Relaxed structures from a DFT study of Fe on Ga's site at the As core of the Lomer edge dislocation in GaAs (F-43m)

They can include metastable forms and reference structures, such as a clean host or a free molecule. Learned potentials proposed many of the starting structures, and made any amorphous part.

The defect in the dipole's cell (As280FeGa279, net moment 4.5 μB), relaxed in r2SCAN:
560
Lattice="19.9079 -20.1493 -2.0116 19.9108 20.1493 1.9971 0 0 16.0337" pbc="T T T"
Ga 19.951 -18.001 -0.009
As 22.046 -16.563 -0.01
As 18.078 -16.504 -0.009
Ga 24.439 -12.283 -0.011
Ga 20.448 -12.247 -0.01
Ga 16.55 -12.141 -0.008
Ga 12.634 -11.978 -0.006
As 26.515 -10.885 -0.01
As 18.536 -10.752 -0.009
As 22.46 -10.811 -0.01
As 10.617 -10.671 -0.005
As 14.641 -10.676 -0.008
Ga 8.625 -6.673 -0.002
Ga 12.602 -6.673 -0.007
Ga 16.507 -6.562 -0.008
Ga 20.381 -6.475 -0.009
Ga 24.399 -6.461 -0.008
Ga 28.512 -6.367 -0.016
Ga 32.541 -6.367 -0.016
As 10.615 -5.364 -0.004
As 6.72 -5.224 -0.002
As 14.509 -5.224 -0.006
As 18.364 -5.036 -0.008
As 22.328 -5.026 -0.008
As 26.374 -4.974 -0.002
As 34.678 -4.974 -0.004
Ga 9.394 -1.241 -0.004
Ga 11.828 -1.242 -0.003
Ga 5.547 -0.823 -0.002
Ga 15.678 -0.822 -0.006
Ga 1.537 -0.741 -0.001
Ga 19.694 -0.741 -0.007
Ga 23.73 -0.696 -0.006
Ga 37.323 -0.695 -0.012
Ga 27.795 -0.63 0.017
Ga 33.26 -0.629 0.014
As 30.526 -4.846 0.066
As 19.555 -19.4 1.996
Ga 18.296 -15.092 1.996
Ga 22.262 -15.14 1.994
As 20.333 -13.669 1.995
As 24.35 -13.738 1.993
As 16.477 -13.517 1.996
Ga 18.54 -9.359 1.996
Ga 22.468 -9.364 1.994
Ga 26.515 -9.388 1.993
Ga 30.526 -9.395 1.993
Ga 10.616 -9.329 1.999
Ga 14.634 -9.331 1.996
As 8.605 -8.015 2.002
As 12.627 -8.015 1.998
As 16.585 -7.931 1.997
As 20.479 -7.899 1.995
As 24.474 -7.927 1.994
As 28.516 -7.873 1.993
Ga 10.61 -4.033 2
Ga 6.836 -3.863 2.003
Ga 14.388 -3.862 1.997
Ga 18.165 -3.624 1.996
Ga 22.136 -3.593 1.995
Ga 26.237 -3.495 1.994
Ga 34.817 -3.495 1.992
Fe 30.529 -3.253 1.994
As 8.787 -2.516 1.998
As 12.438 -2.517 2.003
As 5.114 -2.214 2.002
As 16.113 -2.213 1.999
As 20.05 -2.146 1.997
As 24.056 -2.115 1.996
As 36.996 -2.115 1.99
As 28.226 -2.018 1.994
As 32.828 -2.017 1.992
Ga 8.184 1.908 2
Ga 13.041 1.907 2.001
Ga 4.055 2.099 2.002
Ga 17.174 2.097 1.999
Ga 21.19 2.147 1.997
Ga 25.123 2.211 1.996
Ga 35.931 2.212 1.989
Ga 28.795 2.676 1.993
Ga 32.256 2.674 1.992
As 10.615 3.104 2.001
As 6.242 3.465 2
As 14.988 3.461 2.002
As 19.094 3.583 2
As 23.064 3.644 1.998
As 26.772 3.933 1.994
As 34.279 3.932 1.991
As 30.527 4.277 1.993
Ga 8.604 7.72 2
Ga 12.63 7.719 2
Ga 16.701 7.864 2.001
Ga 20.694 7.9 1.999
Ga 24.592 8.009 1.997
Ga 28.51 8.172 1.994
As 10.617 9.242 2.001
As 14.627 9.263 2.001
As 18.681 9.335 2.001
As 22.605 9.396 1.998
As 26.503 9.473 1.996
Ga 24.633 13.586 1.997
Ga 16.745 13.687 2.002
Ga 20.761 13.674 1.998
As 18.814 15.122 1.999
As 22.777 15.111 1.997
As 30.527 -4.846 3.921
Ga 19.95 -18.002 4
As 22.045 -16.564 3.998
As 18.076 -16.505 4.001
Ga 24.439 -12.283 3.997
Ga 20.448 -12.247 3.999
Ga 16.55 -12.141 4
Ga 12.633 -11.978 4.002
As 26.515 -10.885 3.997
As 18.536 -10.752 4
As 22.46 -10.811 3.998
As 10.617 -10.671 4.004
As 14.641 -10.676 4.001
Ga 8.625 -6.673 4.006
Ga 12.602 -6.673 4.001
Ga 16.507 -6.562 4
Ga 20.381 -6.475 3.999
Ga 24.399 -6.461 3.996
Ga 28.512 -6.367 4.002
Ga 32.541 -6.368 4.002
As 10.615 -5.364 4.004
As 6.72 -5.224 4.006
As 14.509 -5.224 4.002
As 18.364 -5.036 4
As 22.328 -5.026 3.999
As 26.374 -4.974 3.99
As 34.678 -4.974 3.988
Ga 9.394 -1.241 4.004
Ga 11.828 -1.242 4.006
Ga 5.548 -0.822 4.006
Ga 15.678 -0.822 4.003
Ga 1.537 -0.741 4.007
Ga 19.694 -0.741 4.001
Ga 23.731 -0.696 3.998
Ga 37.323 -0.695 3.992
Ga 27.795 -0.63 3.971
Ga 33.261 -0.628 3.969
As 7.746 0.525 4.004
As 13.482 0.523 4.006
As 3.675 0.696 4.006
As 17.555 0.694 4.003
As 21.586 0.748 4.002
As 25.614 0.831 4.003
As 35.44 0.833 3.996
As 29.278 1.335 3.996
As 31.771 1.332 3.995
Ga 10.616 4.634 4.005
Ga 6.407 4.91 4.005
Ga 14.824 4.907 4.005
Ga 18.878 5.007 4.004
Ga 22.846 5.056 4.003
Ga 26.68 5.305 3.998
Ga 34.373 5.304 3.994
Ga 30.527 5.576 3.996
As 8.583 6.212 4.005
As 12.649 6.211 4.005
As 16.79 6.408 4.005
As 20.809 6.477 4.004
As 24.665 6.633 4.001
As 28.518 6.839 3.998
As 32.536 6.839 3.995
Ga 14.629 10.76 4.004
Ga 18.675 10.783 4.004
Ga 22.601 10.789 4.002
Ga 26.508 10.818 4.001
As 16.669 12.221 4.004
As 20.662 12.249 4.002
As 24.557 12.217 4.001
As 12.628 12.275 4.004
Ga 22.974 16.524 4.001
Ga 19.008 16.556 4.002
As 21.091 18.003 4
As 19.549 -19.402 6.004
Ga 18.295 -15.093 6.005
Ga 22.261 -15.141 6.003
As 20.332 -13.67 6.003
As 24.349 -13.739 6.001
As 16.476 -13.517 6.005
Ga 18.54 -9.359 6.004
Ga 22.467 -9.364 6.002
Ga 26.509 -9.395 6.003
Ga 10.616 -9.329 6.008
Ga 14.634 -9.331 6.004
As 8.605 -8.015 6.011
As 12.627 -8.015 6.006
As 16.585 -7.931 6.005
As 20.479 -7.899 6.003
As 24.473 -7.927 6
As 28.513 -7.882 5.999
Ga 10.61 -4.033 6.008
Ga 6.835 -3.863 6.011
Ga 14.389 -3.862 6.006
Ga 18.168 -3.624 6.004
Ga 22.142 -3.594 6.002
Ga 26.237 -3.521 5.993
Ga 34.817 -3.522 5.991
Ga 30.528 -3.406 5.954
As 8.787 -2.516 6.007
As 12.438 -2.517 6.011
As 5.112 -2.214 6.01
As 16.115 -2.214 6.007
As 20.054 -2.146 6.005
As 24.066 -2.116 6.001
As 36.985 -2.116 5.996
As 28.23 -2.023 5.986
As 32.824 -2.024 5.984
Ga 8.183 1.908 6.009
Ga 13.042 1.907 6.01
Ga 4.054 2.098 6.011
Ga 17.175 2.097 6.008
Ga 21.191 2.146 6.006
Ga 25.126 2.209 6.006
Ga 35.928 2.21 5.999
Ga 28.794 2.678 5.994
Ga 32.258 2.675 5.992
As 10.615 3.104 6.009
As 6.241 3.465 6.008
As 14.989 3.461 6.01
As 19.096 3.583 6.009
As 23.066 3.642 6.008
As 26.771 3.934 6.003
As 34.28 3.933 5.999
As 30.527 4.277 6
Ga 8.604 7.72 6.009
Ga 12.63 7.719 6.009
Ga 16.702 7.864 6.009
Ga 20.694 7.9 6.008
Ga 24.592 8.009 6.005
Ga 28.51 8.172 6.002
As 10.617 9.241 6.008
As 14.627 9.263 6.008
As 18.681 9.335 6.008
As 22.605 9.395 6.006
As 26.503 9.473 6.005
Ga 24.633 13.586 6.005
Ga 16.745 13.687 6.006
Ga 20.761 13.674 6.007
As 18.815 15.122 6.005
As 22.777 15.111 6.005
Ga 19.947 -18.003 8.008
As 22.042 -16.565 8.006
As 18.071 -16.509 8.008
Ga 24.438 -12.285 8.006
Ga 20.448 -12.247 8.007
Ga 16.55 -12.141 8.009
Ga 12.633 -11.977 8.011
As 26.514 -10.888 8.006
As 18.536 -10.752 8.008
As 22.46 -10.811 8.006
As 10.617 -10.67 8.012
As 14.64 -10.676 8.009
Ga 8.625 -6.673 8.015
Ga 12.602 -6.673 8.01
Ga 16.507 -6.562 8.009
Ga 20.38 -6.475 8.007
Ga 24.391 -6.468 8.005
Ga 28.477 -6.385 8.001
Ga 32.576 -6.386 8.001
As 10.615 -5.364 8.013
As 6.72 -5.224 8.015
As 14.509 -5.223 8.011
As 18.364 -5.036 8.009
As 22.328 -5.026 8.007
As 26.366 -4.975 8.003
As 34.686 -4.976 8.001
As 30.527 -4.858 7.998
Ga 9.394 -1.241 8.012
Ga 11.829 -1.242 8.014
Ga 5.545 -0.823 8.014
Ga 15.68 -0.823 8.011
Ga 1.533 -0.742 8.015
Ga 19.698 -0.742 8.009
Ga 23.739 -0.7 8.006
Ga 37.315 -0.7 8
Ga 27.832 -0.634 7.995
Ga 33.224 -0.633 7.993
As 7.744 0.525 8.012
As 13.483 0.523 8.014
As 3.672 0.695 8.014
As 17.558 0.693 8.012
As 21.592 0.747 8.01
As 25.63 0.819 8.007
As 35.424 0.82 8
As 29.281 1.345 8.003
As 31.769 1.342 8.002
Ga 10.616 4.633 8.014
Ga 6.405 4.909 8.013
Ga 14.825 4.907 8.014
Ga 18.879 5.006 8.013
Ga 22.847 5.055 8.012
Ga 26.681 5.305 8.007
Ga 34.373 5.304 8.003
Ga 30.527 5.575 8.005
As 8.583 6.21 8.013
As 12.649 6.21 8.013
As 16.791 6.407 8.014
As 20.81 6.476 8.013
As 24.666 6.632 8.009
As 28.518 6.839 8.007
As 32.536 6.839 8.004
Ga 10.618 10.746 8.015
Ga 14.634 10.753 8.014
Ga 18.676 10.783 8.012
Ga 22.602 10.789 8.011
Ga 26.508 10.819 8.009
As 16.67 12.22 8.01
As 20.663 12.249 8.011
As 24.557 12.217 8.009
As 12.631 12.266 8.01
Ga 22.972 16.524 8.009
Ga 19.002 16.555 8.008
As 21.087 18.003 8.008
As 19.549 -19.402 10.013
Ga 18.295 -15.093 10.011
Ga 22.26 -15.142 10.01
As 20.331 -13.67 10.01
As 24.348 -13.74 10.01
As 16.476 -13.517 10.013
Ga 18.54 -9.359 10.012
Ga 22.465 -9.366 10.011
Ga 26.507 -9.396 10.01
Ga 10.616 -9.329 10.017
Ga 14.634 -9.331 10.013
As 8.605 -8.014 10.019
As 12.627 -8.015 10.014
As 16.585 -7.931 10.013
As 20.479 -7.899 10.012
As 24.472 -7.928 10.011
As 28.514 -7.878 10.01
Ga 10.61 -4.033 10.017
Ga 6.835 -3.863 10.02
Ga 14.389 -3.862 10.014
Ga 18.169 -3.624 10.013
Ga 22.143 -3.596 10.012
Ga 26.234 -3.525 10.011
Ga 34.82 -3.525 10.009
Ga 30.528 -3.373 10.01
As 8.786 -2.516 10.015
As 12.438 -2.517 10.02
As 5.111 -2.215 10.019
As 16.116 -2.214 10.015
As 20.056 -2.147 10.014
As 24.068 -2.116 10.012
As 36.983 -2.116 10.007
As 28.231 -2.024 10.011
As 32.823 -2.024 10.009
Ga 8.182 1.907 10.017
Ga 13.043 1.906 10.018
Ga 4.052 2.098 10.019
Ga 17.177 2.096 10.016
Ga 21.194 2.145 10.014
Ga 25.133 2.202 10.013
Ga 35.92 2.203 10.006
Ga 28.793 2.678 10.01
Ga 32.259 2.675 10.009
As 10.614 3.102 10.017
As 6.24 3.464 10.016
As 14.99 3.46 10.018
As 19.098 3.581 10.017
As 23.071 3.638 10.015
As 26.772 3.934 10.011
As 34.28 3.933 10.008
As 30.527 4.277 10.009
Ga 8.603 7.716 10.018
Ga 12.631 7.716 10.018
Ga 16.703 7.862 10.018
Ga 20.694 7.9 10.016
Ga 24.592 8.009 10.013
Ga 28.511 8.172 10.011
As 10.617 9.238 10.017
As 14.628 9.26 10.017
As 18.682 9.335 10.016
As 22.606 9.395 10.015
As 26.503 9.473 10.013
Ga 24.633 13.586 10.014
Ga 16.753 13.68 10.015
Ga 20.762 13.673 10.015
As 18.815 15.123 10.013
As 22.777 15.111 10.013
Ga 19.95 -18.002 12.016
As 22.044 -16.564 12.015
As 18.076 -16.505 12.014
Ga 24.437 -12.285 12.013
Ga 20.447 -12.248 12.015
Ga 16.55 -12.141 12.017
Ga 12.633 -11.978 12.019
As 26.513 -10.888 12.014
As 18.536 -10.753 12.016
As 22.459 -10.812 12.015
As 10.617 -10.671 12.021
As 14.64 -10.676 12.017
Ga 8.625 -6.673 12.023
Ga 12.602 -6.673 12.018
Ga 16.507 -6.562 12.017
Ga 20.38 -6.475 12.016
Ga 24.391 -6.468 12.017
Ga 28.477 -6.385 12.019
Ga 32.576 -6.386 12.018
As 10.615 -5.364 12.021
As 6.72 -5.224 12.023
As 14.509 -5.223 12.019
As 18.364 -5.036 12.018
As 22.328 -5.026 12.017
As 26.366 -4.975 12.019
As 34.686 -4.976 12.017
As 30.527 -4.858 12.021
Ga 9.394 -1.241 12.021
Ga 11.829 -1.242 12.023
Ga 5.545 -0.823 12.023
Ga 15.68 -0.823 12.019
Ga 1.532 -0.742 12.024
Ga 19.698 -0.742 12.019
Ga 23.739 -0.7 12.019
Ga 37.314 -0.7 12.013
Ga 27.832 -0.634 12.027
Ga 33.224 -0.633 12.024
As 7.744 0.525 12.021
As 13.483 0.523 12.023
As 3.671 0.695 12.023
As 17.558 0.693 12.02
As 21.592 0.747 12.019
As 25.63 0.819 12.019
As 35.424 0.82 12.012
As 29.281 1.345 12.017
As 31.769 1.342 12.016
Ga 10.616 4.631 12.021
Ga 6.405 4.908 12.021
Ga 14.825 4.905 12.022
Ga 18.88 5.005 12.02
Ga 22.847 5.055 12.018
Ga 26.681 5.305 12.016
Ga 34.372 5.304 12.012
Ga 30.527 5.575 12.014
As 8.582 6.209 12.021
As 12.65 6.208 12.021
As 16.792 6.405 12.022
As 20.81 6.476 12.02
As 24.666 6.632 12.017
As 28.518 6.839 12.015
As 32.536 6.839 12.012
Ga 10.618 10.744 12.021
Ga 14.636 10.752 12.021
Ga 18.677 10.781 12.021
Ga 22.602 10.789 12.019
Ga 26.508 10.818 12.017
As 16.671 12.219 12.02
As 20.663 12.249 12.019
As 24.557 12.217 12.018
As 12.629 12.27 12.021
Ga 22.971 16.524 12.018
Ga 19.001 16.553 12.019
As 21.085 18.002 12.017
As 19.555 -19.4 14.021
Ga 18.296 -15.092 14.02
Ga 22.262 -15.14 14.019
As 20.332 -13.669 14.019
As 24.35 -13.739 14.018
As 16.477 -13.517 14.022
Ga 18.54 -9.359 14.021
Ga 22.467 -9.365 14.02
Ga 26.509 -9.395 14.018
Ga 10.615 -9.329 14.025
Ga 14.634 -9.331 14.021
As 8.605 -8.015 14.027
As 12.627 -8.015 14.023
As 16.584 -7.931 14.022
As 20.479 -7.899 14.021
As 24.473 -7.928 14.021
As 28.512 -7.882 14.021
Ga 10.61 -4.033 14.025
Ga 6.835 -3.863 14.028
Ga 14.389 -3.862 14.023
Ga 18.168 -3.624 14.022
Ga 22.142 -3.594 14.023
Ga 26.237 -3.521 14.029
Ga 34.817 -3.522 14.027
As 8.786 -2.516 14.024
As 12.438 -2.517 14.028
As 5.112 -2.214 14.027
As 16.115 -2.214 14.024
As 20.054 -2.146 14.023
As 24.066 -2.116 14.024
As 36.985 -2.116 14.018
As 28.23 -2.023 14.035
As 32.824 -2.024 14.033
Ga 8.183 1.908 14.025
Ga 13.042 1.906 14.026
Ga 4.053 2.098 14.027
Ga 17.176 2.096 14.024
Ga 21.191 2.146 14.022
Ga 25.125 2.209 14.021
Ga 35.928 2.21 14.014
Ga 28.794 2.678 14.027
Ga 32.258 2.675 14.026
As 10.614 3.103 14.026
As 6.241 3.464 14.025
As 14.989 3.46 14.027
As 19.096 3.582 14.025
As 23.066 3.642 14.022
As 26.771 3.934 14.02
As 34.28 3.933 14.016
As 30.526 4.277 14.018
Ga 8.603 7.716 14.025
Ga 12.631 7.716 14.025
Ga 16.703 7.862 14.025
Ga 20.694 7.899 14.024
Ga 24.592 8.008 14.022
Ga 28.51 8.171 14.019
As 10.617 9.238 14.025
As 14.628 9.26 14.025
As 18.682 9.335 14.026
As 22.606 9.395 14.023
As 26.503 9.473 14.021
Ga 24.633 13.586 14.022
Ga 16.753 13.68 14.026
Ga 20.762 13.673 14.024
As 18.815 15.123 14.024
As 22.777 15.111 14.022
Ga 30.528 -3.407 14.066
As 7.745 0.525 16.029
As 13.482 0.523 16.032
As 3.675 0.696 16.031
As 17.555 0.694 16.029
As 21.585 0.748 16.027
As 25.614 0.831 16.023
As 35.44 0.832 16.016
As 29.278 1.335 16.024
As 31.771 1.332 16.023
Ga 10.616 4.633 16.03
Ga 6.406 4.909 16.03
Ga 14.824 4.907 16.03
Ga 18.878 5.006 16.029
Ga 22.846 5.056 16.027
Ga 26.68 5.305 16.025
Ga 34.373 5.304 16.021
Ga 30.527 5.576 16.023
As 8.583 6.211 16.03
As 12.649 6.21 16.03
As 16.79 6.407 16.031
As 20.809 6.477 16.029
As 24.665 6.632 16.026
As 28.518 6.839 16.023
As 32.536 6.839 16.02
Ga 10.618 10.746 16.028
Ga 14.634 10.753 16.029
Ga 18.676 10.783 16.03
Ga 22.602 10.789 16.027
Ga 26.508 10.818 16.026
As 16.67 12.22 16.031
As 20.663 12.248 16.028
As 24.557 12.217 16.026
As 12.631 12.266 16.033
Ga 22.972 16.524 16.027
Ga 19.002 16.555 16.029
As 21.087 18.003 16.026
